Simulation summary

When the reaction P-O + HF → P-F + H-O of one molecule with one P-O bond in phosphosilicate glass with one P to eight Si (modelled as Si32P4O74) (at one 1.58 Å bond picked for a low transition state, with the attacked P bonded to 4 O, and the leaving O to 2 P at an angle of 132° to the bond) is calculated with rev-vdW-DF2 on r²SCAN+rVV10 geometries (remark: the same calculation in r2SCAN+rVV10 missed its lab check on reaction energies; the glass is a bond-switching model), the reaction energy (from the free gas and the empty glass, negative if favourable) is -0.21 eV.